compound & symmetry & case & method & largest screened d-shell local moment in the paramagnetic phase [Bohr magnetons] & maximum equal-time d-shell moment [Bohr magnetons] \\
\hline
RhPdNiAl & F$\bar{4}$3m & neutral point defect Ni$_{\mathrm{Pd}}$, supercell size: 32 atoms & PBEsol+DMFT & 0.731 & 1.146 \\
MnCu$_2$In & Fm$\bar{3}$m & (110) surface plane, 6.5 Å thick & PBEsol+DMFT & 3.825 & 3.903 \\